Computed values

Within PBE+D3(BJ), Si<sub>Ge</sub> in orthorhombic BaHgGeSe<sub>4</sub> (Ama2, no. 40) (1/4 substitution) (remark: doubtful: it includes the strain energy of another functional's geometry) is found to have a substitution energy of -0.62 eV.
Within PBE+D3(BJ), Se<sub>Sb</sub> (site 1 of 3) in trigonal BiSbTe<sub>2</sub> (P3m1, no. 156) (1/9 substitution) is found to have a computed gap between the highest occupied and lowest unoccupied levels of 0.000 eV.